Simulation summary

We ran PET-MAD-S 1.6 (machine-learned potential) on AgLiNa3Cl3Br2 (Imm2) and found that its Hill-averaged shear modulus GH is 14.48 GPa, its E_Hill is 37.42 GPa, its max. Γ phonon freq. (computed cell) is 250.7 cm^-1, its mixing enthalpy with respect to Immm Na4AgCl3Br2 and Immm Li4AgCl3Br2 is 6.783 meV/atom, its ν_VRH is 0.292 and its polycrystalline P-wave velocity is 3.853 km s⁻¹. When Heusler ZnCo2Ge is calculated with PBE (remark: doubtful: it includes the strain energy of another functional's geometry), the formation enthalpy is -0.08 eV per atom. We ran PBEsol on CoW2B2(100) (Immm) (d_slab = 4.7 Å) and found that its specific surface energy is 4.52 J m-2. We ran SevenNet-0 (machine-learned potential) on Co2EuAs2 (I4/mmm) and found that its mean atomic volume is 17.3 Å³ per atom. We ran RPBE on ordered InP0.8As0.2(100) (Imm2) (d_slab = 4.2 Å) (remark: doubtful: it includes the strain energy of another functional's geometry) and found that its specific surface energy is 0.39 J m-2. We ran PBEsol on NiS (P-3m1) and found that its N(E) within ~0.4 eV of EF is 0.744 states/eV per atom. We ran r²SCAN on Pd2Rh (P-3m1) and found that its a-axis length is 2.741 Å and its unit cell dimension c is 6.684 Å. When Cu3AgPt2 (Amm2) is calculated with PBEsol, the mean atomic volume is 13.6 Å³ per atom. We ran PBE on Si substituting for Ga in GaIn3O6 (R3) (1 in 4) (remark: doubtful: it includes the strain energy of another functional's geometry) and found that its substitutional energy is -1.27 eV. When Ti substituting for Cr in CdCr2Se4 (I41/amd) (1 in 8) is calculated with PBEsol, the substitutional energy is -1.34 eV. When InLiCs2Cl6 (P4/mmm) is calculated with HSE06@PBE, the theoretical VBM–CBM gap is 2.29 eV. When Bi substituting for Sn in SnGe4Si (P1) (1 in 6) is calculated with r²SCAN (remark: doubtful: it includes the strain energy of another functional's geometry), the substitutional energy is 0.90 eV. When a sheet of SnVS2Se2 (Pm) (thickness 1 layer) is calculated with LDA (remark: doubtful), the WF is 5.59 eV. When a sheet of WNbS2Te2 (Cm) (thickness 1 layer) is calculated with r2SCAN+D3(BJ), the formation enthalpy is -0.56 eV per atom. We ran PET-OMAD-S+D3(BJ) (machine-learned potential) on ordered Bi2S1.5Te1.5 (C2/m) and found that its formation enthalpy is -0.32 eV per atom. When FeBr2 (P-3m1) is measured, the ordered moment is 4.4 μB (CdI2 type, for Fe, extrapolated to 0 K). We ran rev-vdW-DF2 on CdI2-type iron(II) bromide and found that its N(E) within ~0.2 eV of EF is 0.941 states/eV per atom, its average band velocity magnitude at EF is 1.241 10⁵ m/s, its spin polarisation in the vicinity of the Fermi level is -100 % and its max. atomic spin moment ms is 3.452 Bohr magnetons. When PtRh(110) (P4/mmm) (d_slab = 5.8 Å) is calculated with PBE (remark: doubtful: it includes the strain energy of another functional's geometry), the specific surface energy is 2.13 J m-2. We ran PBE on the point defect As_{Ge} (next to 3 Ge and 1 Si) in ordered Si0.5Ge0.5 (P2_1/m) (-1.2% (001) biaxial strain ({110} of the parent cubic lattice), 1 out of 16 replaced) and found that its substitutional energy is 0.52 eV. We ran r2SCAN+rVV10 on epsilon-SnCu3(100) (Pmmn) (d_slab = 6.4 Å) and found that its N(E) within ~0.2 eV of EF is 0.358 states/eV per atom. When the neutral point defect H_{i} in ordered WS1.5Se0.5 (P3m1) (24-atom cell, chemical potentials of the pure elements) is calculated with optB88-vdW (remark: doubtful: it includes the strain energy of another functional's geometry), the formation enthalpy is 1.44 eV. We ran PW91 on AlBN2(11-20) (P3m1) (d_slab = 8.6 Å) and found that its IP is 5.17 eV. When a (010)-oriented surface of magnesium orthostannate (Mg2SnO4) (Pbam) (d_slab = 9.8 Å) is calculated with PBE, the theoretical smallest direct gap is 3.099 eV. We ran PBE on CsKTe3 (Cmc21) and found that its theoretical smallest direct gap is 0.521 eV. When Al8Ni4NbTaTi2 (Fmm2) is calculated with PBEsol, the formation enthalpy is -0.31 eV per atom.